DFT results

Task: estimate the ωB97M-V/SMD//B3LYP-D4 result for OH⁻ attack on Si(OH)3-F in water leading to Si–F cleavage (1 M etchant, no further explicit water, associative path) (remark: this method missed its lab check; with so few waters the barrier may be far off).
Answer: ΔG‡(25 °C, largest rise from reactants or any earlier minimum) 56.5 kJ/mol and common logarithm of the transition-state theory (TST) rate per bond per second in 1 molar etchant at 25 °C 2.9